Calculated properties

- V (Im-3m), interstitial F, most stable site, F next to 6 V: r²SCAN (remark: run without spin, though r2SCAN would give the crystal moments) shortest F-V interatomic distance 1.95 Å, distance from F to the nearest ideal V lattice site 1.49 Å